First-principles data

Compound	System	Functional	Work function [eV]
Br2 Fe1	2D form	WC	5.13